DFT results

β-Si$_{3}$N$_{4}$, P-C pair (PSi–CSi), charge +1, Cs symmetry, atom: the defect's C, with 3 N as neighbours
functional: r2SCAN meta-GGA
maximum eigenvalue of the atom's 3×3 on-site Hessian block (all other atoms frozen): 52.2 eV/Å²
middle eigenvalue of the on-site force-constant matrix with all other atoms held fixed: 46.1 eV/Å²
smallest eigenvalue of the on-site force-constant matrix with all other atoms held fixed: 16.5 eV/Å²

diamond cubic Si (Fd-3m), B on Si's site next to Te on Si's site, charge +1, C3v symmetry, atom: the defect's B, with 3 Si and 1 Te as neighbours
functional: r2SCAN meta-GGA
maximum eigenvalue of the atom's 3×3 on-site Hessian block (all other atoms frozen): 13.9 eV/Å²
middle eigenvalue of the on-site force-constant matrix with all other atoms held fixed: 13.7 eV/Å²
smallest eigenvalue of the on-site force-constant matrix with all other atoms held fixed: 6.28 eV/Å²

quartz (SiO$_{2}$) (P3$_{2}$21, no. 154), H-vacancy pair ($\mathrm{H_{i}}$–$\mathrm{v_{O}}$), charge -1, C1 symmetry, atom: the defect's H, with 1 Si as neighbours
functional: r2SCAN meta-GGA
maximum eigenvalue of the atom's 3×3 on-site Hessian block (all other atoms frozen): 14.1 eV/Å²
middle eigenvalue of the on-site force-constant matrix with all other atoms held fixed: 3.90 eV/Å²
smallest eigenvalue of the on-site force-constant matrix with all other atoms held fixed: 3.78 eV/Å²
harmonic zero-point energy difference (H minus D): 71 meV

4H-SiC (P63mc), Si on C's site, 4H polytype, charge 0, C3v symmetry, atom: the defect's Si, with 4 Si as neighbours
functional: r2SCAN meta-GGA
maximum eigenvalue of the atom's 3×3 on-site Hessian block (all other atoms frozen): 28.8 eV/Å²
middle eigenvalue of the on-site force-constant matrix with all other atoms held fixed: 27.8 eV/Å²
smallest eigenvalue of the on-site force-constant matrix with all other atoms held fixed: 27.7 eV/Å²

monoclinic HfO2 (P21/c), Ca on Hf's site next to N on O's site, charge +1, at a 3-fold site of O, C1 symmetry, atom: the defect's N, with 1 O, 2 Hf and 1 Ca as neighbours
functional: r2SCAN meta-GGA
maximum eigenvalue of the atom's 3×3 on-site Hessian block (all other atoms frozen): 54.9 eV/Å²
middle eigenvalue of the on-site force-constant matrix with all other atoms held fixed: 8.39 eV/Å²
smallest eigenvalue of the on-site force-constant matrix with all other atoms held fixed: 4.37 eV/Å²

corundum (Al$_{2}$O$_{3}$), C-C pair (CO–CO), charge +2, C1 symmetry, atom: the other of the defect's two C, with 1 C and 2 Al as neighbours
functional: r2SCAN meta-GGA
maximum eigenvalue of the atom's 3×3 on-site Hessian block (all other atoms frozen): 78.5 eV/Å²
middle eigenvalue of the on-site force-constant matrix with all other atoms held fixed: 11.8 eV/Å²
smallest eigenvalue of the on-site force-constant matrix with all other atoms held fixed: 5.88 eV/Å²